At the DFT (PBEsol) level, Li₆BiSb (space group P4/mmm, no. 123) shows a highest zone-centre vibration of the computed cell of 384.2 cm⁻¹ and an energy of mixing from Li3Sb and Li3Bi in the Fm-3m structure of 1.474 meV/atom.
At the DFT (r2SCAN) level, CO2 (space group C2) shows a highest zone-centre vibration of the computed cell of 1316 cm⁻¹.